Computed values

We ran r2SCAN on an atomically thin sheet of monoclinic Sn2TiZr2Se10 (C2/m, monoclinic) (2 layers) and found that its EA is 5.50 eV. When a (110)-oriented tetragonal Rh2Ir3 surface (I4/mmm, tetragonal) (7.6 Å film) is calculated with vdW-DF, the DOS near EF (about ±0.2 eV) is 1.655 states/eV per atom. We ran HSE06 on a (11-20)-oriented hexagonal ZrHfN2 surface (P63/mmc, hexagonal) (7.9 Å film) (remark: doubtful: it includes the strain energy of another functional's geometry) and found that its surface energy is 2.73 J m-2. When a Zr_Ti center in triclinic TiTl3OF5 (P1, triclinic) (1 in 4) is calculated with PBE0, the computed largest gap near EF is 5.211 eV and the computed occupied-unoccupied gap is 5.211 eV. When an atomically thin sheet of rhombohedral H3OBr (R3m, rhombohedral) (3 layers) is calculated with HSEsol, the computed energy gap is 5.17 eV. We ran r²SCAN+SOC on a Sb_Ta center (site 1 of 3) in hexagonal Ta2S3 (P6322, hexagonal) (1 in 24) (remark: doubtful: it includes the strain energy of another functional's geometry) and found that its energy of substitution is 4.37 eV. We ran r2SCAN on a V_Au^× center in A15 AuZr3 (32-atom cell) and found that its DOS near EF (about ±0.4 eV) is 0.998 states/eV per atom. When an atomically thin sheet of rhombohedral Mg2SeI2 (R-3m, rhombohedral) (1 layer) is calculated with rev-vdW-DF2, the EA is 3.71 eV.